First-principles data

With RPBE at r2SCAN's lattice, we obtain for the (F_O–B_Mg) defect complex in rock-salt MgO (charge +2, Cs symmetry, local vibrational mode: the 3rd highest of 4, mostly of atoms other than the defect's B and F) (remark: its lab check passed, but had no case like this) a harmonic vibrational frequency of 844 cm^-1.
Calculations on c-[CCHCHCHCH]* + O* → c-[CCCHCHCH]* + OH* on Ir(100) with rev-vdW-DF2 (remark: not checked against measurements) yield a reaction energy with each species adsorbed separately of -0.11 eV.
With r2SCAN meta-GGA, we obtain for Oᵢ in tetragonal Nb₄N₃ in I4/mmm (kick-out configuration with O on the N site, in equilibrium with 1 bar O₂, provided no compound precipitates) (remark: not checked against measurements; the lowest interstitial has a host atom off its site, which may take a high barrier to reach; in the undisturbed crystal it would dissolve less, bind to vacancies more strongly and perhaps move faster; beyond the dilute limit, so only a formal value) a log₁₀ ceq (dissolved O atoms per host atom, T = 100 °C) of 31.2, a log₁₀ ceq (dissolved O atoms per host atom, T = 400 °C) of 15.3 and a log₁₀ ceq (dissolved O atoms per host atom, T = 800 °C) of 8.1.
With r2SCAN meta-GGA, we obtain for an O atom (bonded to 1 In and 2 Ga; 1.86 Å from the defect) at interstitial H (charge +1; as a hydroxyl; nearest metals Ga at 2.4 Å, Ga at 2.4 Å, Ga at 2.7 Å, In at 3.1 Å and Ga at 3.1 Å) in amorphous In-Ga-Zn oxide (In:Ga:Zn = 1:4:1) (remark: not checked against measurements; a learned potential made the glass; without the cell's charged background, about 0.2 eV higher per unit of positive charge; with the core hole its sign may differ) an initial-state contribution to the O 1s binding energy shift from the average over O atoms in the defect-free film of 0.50 eV and an initial-state O 1s core-level shift (CLS) from the same atom's binding energy in the pristine structure of 0.42 eV.